Simulation summary

Y2AuZn [P4/mmm] / MS-PBEl / density of states N(E) averaged over approximately EF ± 0.4 eV: 0.639 states/eV per atom
Ni6Si4Zr [No. 187], Sn-on-Si substitution (Sn_Si) (6-fold site), 1 of 12 replaced / PBEsol / density of states N(E) averaged over approximately EF ± 0.4 eV: 0.506 states/eV per atom